Computed values

Formula & Space group & System & Functional & Remark & Result & experimental value \\
\hline
Zr$_{2}$Sn & P4/nmm & - & PBEsol & - & stiffness matrix element C33 216.5 GPa; stiffness matrix element C44 46.53 GPa; Poisson's ratio from the Hill-averaged bulk and shear moduli 0.361 & - \\
Y6ScInN8 & P2/m & - & optB88-vdW & - & calculated minimum direct band gap 0.509 eV & - \\
BaMg$_{2}$P$_{2}$O$_{8}$ & P-3 & (0001) biaxial strain, ε$_{∥}$ = -3%, ε$_{⊥}$ = 0 & rSCAN & doubtful & directionally averaged hole effective mass (harmonic mean) 4.952 m_0 & - \\
Sc$_{3}$HfCd$_{4}$ & P4/mmm & - & r2SCAN+SOC & - & atomic volume 21.5 A^3/atom & - \\
Mg$_{2}$MnN$_{3}$ & P-1 & ε_[001] = -3%, uniaxial & PBEsol & - & cell parameter a 5.300 Å; b 5.332 Å; c-axis lattice parameter 5.724 Å; ρ 3.453 g/cm³; mean NN distance 1.840 Å; minimum first-shell distance around N 1.678 Å & - \\
Ta$_{2}$W$_{3}$ & R-3m & - & AM05 & - & atomic volume 16.1 A^3/atom & - \\
chalcopyrite AgGaSe$_{2}$ & - & - & LDA & - & strong-absorption onset (α = 10 μm⁻¹) 1.725 eV; R(589 nm) 36.22 %; RI at 589 nm 3.610; extinction coefficient k at 589 nm 1.177; RI at 193 nm 1.838; extinction coefficient k at 193 nm 2.166 & refractive index = 2.6 (chalcopyrite, mid-infrared) \\
Mo2W2PdPt7 & Pmm2 & +0.75% biaxial strain in the (001) plane & PBEsol & - & atomic volume 15.0 A^3/atom & - \\
Nb2WMoSe8 & Pmm2 & - & r2SCAN+D3(BJ) & - & E$_{f}$ -0.82 eV/atom & - \\
B2 RhGa & - & - & r2SCAN+SOC & - & D(E) averaged from about 0.2 eV below to about 0.2 eV above E$_{F}$ 0.384 states/eV per atom & - \\
Sc$_{2}$AlSi$_{2}$ & Immm & - & PBEsol & - & D(E) averaged from about 0.2 eV below to about 0.2 eV above E$_{F}$ 0.492 states/eV per atom; shear modulus (VRH average) 70.64 GPa; isotropic Young's modulus in the Voigt–Reuss–Hill (VRH) scheme 173.6 GPa; Poisson's ratio from the Hill-averaged bulk and shear moduli 0.229; polycrystalline longitudinal sound velocity 7.743 km/s; S-wave velocity of the polycrystalline material 4.593 km/s & - \\
gamma-Ni$_{2}$SiO$_{4}$ & - & ε_[111] = -1.5%, uniaxial & WC & - & net spin moment 0.57 μ_B/atom & - \\